At the PBEsol (partly with r²SCAN force constants) + T-matrix and Boltzmann transport level, interstitial H in rutile GeO2 [P42/mnm] (charge +1, no free-carrier scattering, 1e20 defects/cm³) (remark: the same calculation in r2SCAN missed its lab check on dopants that give free carriers; the defect's scattering is probably a little low) shows a lattice thermal conductivity at 300 K (perpendicular to c) of 34.1 W/(m K) and a lattice thermal conductivity at 300 K (along c) of 55.3 W/(m K). At the ωB97M-V/C-PCM//B3LYP-D4 with no outer waters and a literature proton hydration energy level, the reduction half-reaction [TiCl₃(H₂O)₃]⁺ + e⁻ → [TiCl₃(H₂O)₃] in water (remark: the same calculation in ωB97M-V/SMD missed its lab check) shows a standard reduction potential vs SHE of 1.51 V. At the r²SCAN+rVV10 level, the etch step PF3(g) → F (on 2 Hf) + PF2 (on 1 Hf and 1 O), with the surface's Hf-O parted (PF3 breaking its P-F bond) on bare monoclinic HfO2(001) (1.06 nm² cell) (remark: the surface is metastable, as it has a lower form) shows a zero-point correction to the activation barrier (from the adsorbed state) of -0.01 eV, a zero-point correction to the transition-state energy (relative to the separated reactants) of 0.01 eV, a zero-point correction to the adsorption energy before reaction of 0.02 eV and a zero-point correction to the reaction energy (from the separated reactants to the product) of 0.04 eV. According to r²SCAN, a Ga atom (bonded to 5 O; 3.65 Å from the defect) at interstitial H (charge +1; as a hydroxyl; nearest metals Ga at 2.4 Å, In at 2.8 Å, Ga at 2.8 Å, In at 3.0 Å and Ga at 3.1 Å) in indium gallium oxide (amorphous, 1 In per 2 Ga) (remark: not checked against measurements; a learned potential made the glass; without the cell's charged background, about 0.2 eV higher per unit of positive charge; with the core hole its sign may differ) has an initial-state Ga 1s binding-energy shift (relative to its element's mean in the defect-free film) of -0.43 eV and an initial-state Ga 1s binding-energy shift (relative to the same atom without the defect) of 0.02 eV.